compound, system, functional, remark, result
Si(100) 2×1 with both atoms of every dimer bearing one H, "etch step (*Si)2(*SiH)SiH + HF(g) + H2O(g) → (*Si)2SiHF + *SiH2 + H2O(g) (HF breaking the Si-Si dimer bond, with H2O as the proton's relay), 1.18 nm² surface cell", ωB97M-V//r²SCAN+rVV10, r2SCAN+rVV10 missed its lab check on barriers, activation barrier (from the adsorbed state) 1.36 eV; transition-state energy (relative to the separated reactants) 0.70 eV; reverse barrier (from the adsorbed products) 2.25 eV
amorphous SiO2 with an OH coverage of 4.1 nm⁻², "etch step (*O)SiF3 + HF(g) + H2O(g) → *OH + H2O(g) + SiF4(g) (HF breaking the last Si-O back bond, with H2O as the proton's relay; once the site has reacted with 2 HF), starting geometry around one Si atom: Si-F bonds of 1.57, 1.57 and 1.57 Å, Si-O bond of 1.59 Å, in a cell of 1.45 nm²", r²SCAN+rVV10, "this method missed its lab check on barriers; one patch of a glass that a learned potential made; one site of one small amorphous model; the surface is metastable, as it has a lower form", "activation barrier (from the adsorbed state) 0.55 eV; transition-state energy (relative to the separated reactants) -1.00 eV; reverse barrier (from an intermediate) 0.19 eV; overall barrier (largest rise from any state to a later one, desorption included) 1.48 eV"
(0001) surface of β-Si3N4 covered by 6.0 NH2 and 6.0 NH per nm², "reaction N-H* + SiMe3Cl → N-SiMe3* + HCl (first ligand exchange), 1.50 nm² surface cell", HSE06-D3(BJ)//r²SCAN+rVV10, r2SCAN+rVV10 missed its lab check on barriers, "activation barrier (from the adsorbed state) 1.02 eV; transition-state energy (relative to the separated reactants) 0.50 eV; reverse barrier (from an intermediate) 0.61 eV; overall barrier (largest rise from any state to a later one, desorption included) 1.02 eV"